Calculated properties

CH<sub>3</sub> on the (0001) surface of ruthenium precovered with 9.8 CO species per nm², cell cross-section 1.02 nm^2 by optB88-vdW//rev-vdW-DF2 (remark: the same calculation in rev-vdW-DF2 missed its lab check on clean surfaces) => binding energy to the surface (negative if bound) -1.98 eV, coverage-induced change in adsorption energy from the clean surface (positive if weaker) 0.35 eV
N<sub>2</sub>H<sub>4</sub> on the (321) surface of molybdenum precovered with 3.0 (CH<sub>3</sub>)<sub>3</sub>CN species per nm², cell cross-section 1.67 nm^2 by rev-vdW-DF2 (remark: this method missed its lab check on clean surfaces; the layer has a lower arrangement that the search missed; the search may have missed a lower arrangement of the layer) => binding energy to the surface (negative if bound) -1.61 eV